DFT results

zinc-blende CdS (space group F-43m), -0.75% axial strain in the [111] direction | PET-OMAD-S (machine-learned potential) | E$_{strain}$: 0.265 meV atom⁻¹ | uniaxial tensile stress (negative in compression): -0.467 GPa
tetragonal BeLiAs (space group P4/nmm), under biaxial strain of -3% in the (100) plane | r2SCAN+D3(BJ) | E$_{strain}$: 13.66 meV atom⁻¹ | avg. in-plane stress (+ = tension): -5.473 GPa
LaInO3 (space group P63/mmc), -2% uniaxial strain along [11-20] | vdW-DF3-opt1 | E$_{strain}$: 2.653 meV atom⁻¹ | uniaxial tensile stress (negative in compression): -2.650 GPa
In2GaTe2Se (space group P-3m1), +3% biaxial strain in the (11-20) plane, other dimensions held | SevenNet-0 (machine-learned potential) | E$_{strain}$: 5.548 meV atom⁻¹ | avg. in-plane stress (+ = tension): 1.001 GPa